DFT results

PBEsol on rescaled r2SCAN geometries run on vanadium disilicide in #180, V_Si–F complex (remark: not checked against measurements) finished: base-10 logarithm of the number of vacancies per host atom needed to bind half of the fluorine atoms at 100 °C = -42.8, base-10 logarithm of the number of vacancies per host atom needed to bind half of the fluorine atoms at 400 °C = -24.0, base-10 logarithm of the number of vacancies per host atom needed to bind half of the fluorine atoms at 800 °C = -15.3
r²SCAN run on platinum dialuminide in #225, V_Al–F complex (remark: not checked against measurements; the lowest interstitial has a host atom off its site, which may take a high barrier to reach; in the undisturbed crystal it would dissolve less, bind to vacancies more strongly and perhaps move faster) finished: base-10 logarithm of the number of vacancies per host atom needed to bind half of the fluorine atoms at 100 °C = -5.3, base-10 logarithm of the number of vacancies per host atom needed to bind half of the fluorine atoms at 400 °C = -3.0, base-10 logarithm of the number of vacancies per host atom needed to bind half of the fluorine atoms at 800 °C = -1.9
r²SCAN run on Nb4N3 in I4/mmm, F trapped at a vacancy of Nb, the lowest of the inequivalent Nb sites (remark: not checked against measurements; the lowest interstitial has a host atom off its site, which may take a high barrier to reach) finished: base-10 logarithm of the number of vacancies per host atom needed to bind half of the fluorine atoms at 100 °C = -28.2, base-10 logarithm of the number of vacancies per host atom needed to bind half of the fluorine atoms at 400 °C = -15.6, base-10 logarithm of the number of vacancies per host atom needed to bind half of the fluorine atoms at 800 °C = -9.8
r²SCAN run on RuO2 in P42/mnm, F trapped at a vacancy of O (remark: not checked against measurements; run without spin, though r2SCAN would give the crystal moments) finished: base-10 logarithm of the number of vacancies per host atom needed to bind half of the fluorine atoms at 100 °C = -87.2, base-10 logarithm of the number of vacancies per host atom needed to bind half of the fluorine atoms at 400 °C = -48.1, base-10 logarithm of the number of vacancies per host atom needed to bind half of the fluorine atoms at 800 °C = -29.9